C2TaTi (#164); r²SCAN+rVV10; density of states N(E) averaged over approximately EF ± 0.4 eV 0.250 states/eV per atom
Al3Ni2PdRh3Zn3 (#44); DFT-HSE06; density of states N(E) averaged over approximately EF ± 0.4 eV 0.245 states/eV per atom
Rh10ScZr (#12), ε_[100] = -1.5%, uniaxial; DFT-HSE06; density of states N(E) averaged over approximately EF ± 0.4 eV 0.753 states/eV per atom; strain energy per atom 2.325 meV atom⁻¹; uniaxial stress (+ tensile, − compressive) -3.317 GPa
GeHf (#11); DFT (LDA); density of states N(E) averaged over approximately EF ± 0.4 eV 0.362 states/eV per atom
C5Zr6 (#12); LAK; density of states N(E) averaged over approximately EF ± 0.4 eV 0.236 states/eV per atom
Ti6HfSiC4 (P-6m2); HSE12s; density of states N(E) averaged over approximately EF ± 0.4 eV 0.342 states/eV per atom
Ba6Cd2In3Na (#71); DFT-r2SCAN; density of states N(E) averaged over approximately EF ± 0.4 eV 0.780 states/eV per atom
MnB2 (P63/mmc); DFT (LDA); density of states N(E) averaged over approximately EF ± 0.4 eV 0.643 states/eV per atom; spin polarization around the Fermi energy 30.78 %; maximum site-projected spin moment 0.603 μB; vs expt.: MnB2 (P6/mmm): ordered moment 2.6 μB (for Mn, 77 K)
C6Nb2Si3Ta (#156), constrained to the TaTi2Si3C6 lattice; DFT-r2SCAN; density of states N(E) averaged over approximately EF ± 0.4 eV 0.278 states/eV per atom
MgHfZrIn (P2/m); vdW-DF3-opt1; density of states N(E) averaged over approximately EF ± 0.4 eV 0.836 states/eV per atom
Ir2PdZn3 (#123); DFT-r2SCAN; density of states N(E) averaged over approximately EF ± 0.4 eV 0.501 states/eV per atom; highest Γ-point phonon frequency of the simulation cell 239.4 cm^-1
CuHg (#166); DFT-HSE06; density of states N(E) averaged over approximately EF ± 0.4 eV 0.218 states/eV per atom; highest Γ-point phonon frequency of the simulation cell 138.9 cm^-1
Ni2PdCu3P6 (R-3); DFT-HSE06; density of states N(E) averaged over approximately EF ± 0.4 eV 0.237 states/eV per atom; highest Γ-point phonon frequency of the simulation cell 363.6 cm^-1; alloy formation enthalpy from the P-3m1 parent compounds NiCuP2 and PdCuP2 4.558 meV atom⁻¹
C6Si4TaTi (#156), biaxial ε∥ = -1.2%, (10-10) plane; DFT (LDA) (remark: doubtful: the average over energy may be far from the value at the Fermi level itself, and can even change the other way); density of states N(E) averaged over approximately EF ± 0.4 eV 0.174 states/eV per atom
Ir3V (#221); revTPSS; density of states N(E) averaged over approximately EF ± 0.4 eV 0.656 states/eV per atom
AgSn (P2/m); DFT-PBEsol; density of states N(E) averaged over approximately EF ± 0.4 eV 0.346 states/eV per atom